Calculated properties

HSE run on wurtzite BeO (space group P6₃mc), Y_Be, chemical potentials referenced to the elemental phases (remark: a hybrid suits this metal reservoir poorly; not checked against measurements) finished: E_f(q = -3, E_F = E_VBM) = 32.08 eV
r2SCAN with HSE06 band edges run on B-Nb₂O₅ (space group C2/c), Moᵢ, under the most favourable growth conditions for the dopant, Δμ_Mo = 0 eV relative to the elemental phase (remark: a lower state may be missing; the guest may have taken a host atom's site; an unsure finite-size correction; not checked against measurements) finished: E_f(q = +5, E_F = E_VBM) = -14.03 eV